Computed values

When orthorhombic LaZn$_{3}$ (space group Pmmn) is calculated with DFT-r2SCAN, the ε$_{1}$ at 633 nm is -1.4 and the dielectric loss factor ε″ at 633 nm wavelength is 19.

We ran DFT-r2SCAN on tetragonal BaSrCa$_{2}$Pd (space group P4/mmm) and found that its ε$_{1}$ at 633 nm is -6.3 and its dielectric loss factor ε″ at 633 nm wavelength is 7.2.

When orthorhombic Mg$_{3}$Pt$_{2}$In (space group Cmmm) is calculated with DFT-r2SCAN, the ε$_{1}$ at 633 nm is -10 and the dielectric loss factor ε″ at 633 nm wavelength is 13.

We ran DFT-r2SCAN on tetragonal Ba$_{2}$Pd$_{4}$Zn$_{3}$In (space group P$\bar{4}$m2) and found that its ε$_{1}$ at 633 nm is -8.6 and its dielectric loss factor ε″ at 633 nm wavelength is 13.

When Mg5Pt6Zn (space group Cmmm) is calculated with DFT-r2SCAN, the ε$_{1}$ at 633 nm is -9.2 and the dielectric loss factor ε″ at 633 nm wavelength is 17.

When trigonal Y$_{3}$BiSe$_{2}$ (space group P$\bar{3}$m1) is calculated with r2SCAN+rVV10, the ε$_{1}$ at 633 nm is 0.08 and the dielectric loss factor ε″ at 633 nm wavelength is 7.1.

We ran DFT-r2SCAN on orthorhombic SrAgSn$_{2}$ (space group Cmcm) and found that its ε$_{1}$ at 633 nm is 2.9 and its dielectric loss factor ε″ at 633 nm wavelength is 12.

We ran DFT-r2SCAN on tetragonal La$_{2}$Pd$_{4}$AgGe$_{3}$ (space group P$\bar{4}$m2) and found that its ε$_{1}$ at 633 nm is -1.5 and its dielectric loss factor ε″ at 633 nm wavelength is 13.

When La3AgN3 (space group P4/mmm) is calculated with DFT-r2SCAN, the ε$_{1}$ at 633 nm is 5.3 and the dielectric loss factor ε″ at 633 nm wavelength is 4.3.

When rhombohedral Ni$_{3}$AuAs$_{8}$ (space group R$\bar{3}$) is calculated with DFT-r2SCAN, the ε$_{1}$ at 633 nm is 14 and the dielectric loss factor ε″ at 633 nm wavelength is 37.

We ran DFT-r2SCAN on tetragonal CaCoSn$_{3}$ (space group I4mm) and found that its ε$_{1}$ at 633 nm is -5.4 and its dielectric loss factor ε″ at 633 nm wavelength is 22.

When cubic MgSc$_{6}$Te$_{8}$ (space group Fm$\bar{3}$m) is calculated with r2SCAN+rVV10, the ε$_{1}$ at 633 nm is 8.1 and the dielectric loss factor ε″ at 633 nm wavelength is 2.8.

We ran DFT-r2SCAN on tetragonal Ca$_{2}$Pt$_{3}$AlGe$_{4}$ (space group P$\bar{4}$m2) and found that its ε$_{1}$ at 633 nm is -4.1 and its dielectric loss factor ε″ at 633 nm wavelength is 10.

We ran DFT-r2SCAN on tetragonal MgNi$_{4}$Al$_{8}$ (space group I4/mmm) and found that its ε$_{1}$ at 633 nm is -0.59 and its dielectric loss factor ε″ at 633 nm wavelength is 17.

When tetragonal La$_{2}$NiGa$_{7}$ (space group I4$_{1}$md) is calculated with DFT-r2SCAN, the ε$_{1}$ at 633 nm is 0.05 and the dielectric loss factor ε″ at 633 nm wavelength is 25.

When orthorhombic Sc$_{6}$PdZn$_{5}$ (space group Cmmm) is calculated with DFT-r2SCAN, the ε$_{1}$ at 633 nm is -0.10 and the dielectric loss factor ε″ at 633 nm wavelength is 14.